Calculated properties

Formula, Space group, Method, Formation energy [eV per atom]
Mg3PdPt12, P4/mmm, r²SCAN, -0.49
FeGaPt6, P4/mmm, r²SCAN, -0.38
Hf3NTi, C2/m, r²SCAN, -0.78
Al5NiRh4, P4/mmm, r²SCAN, -1.06